## C14H15ClN2O in P-1
HSE06 results
theoretical minimum direct band gap: 2.89 eV
theoretical band-gap energy (incl. SOC): 2.86 eV

## indium monoselenide (InSe) in C2/m
HSE06 results
theoretical minimum direct band gap: 1.94 eV
theoretical band-gap energy (incl. SOC): 1.87 eV
experiment: InSe (layered): smallest direct gap 1.42 eV (optical); InSe (phase not stated): band gap 1.2 eV (direct, bulk)

## GaF₂ in C2/c
HSE06 results
theoretical minimum direct band gap: 3.67 eV
theoretical band-gap energy (incl. SOC): 3.67 eV

## CH3Br in Cmc21
HSE06 results
theoretical minimum direct band gap: 6.03 eV
theoretical band-gap energy (incl. SOC): 5.86 eV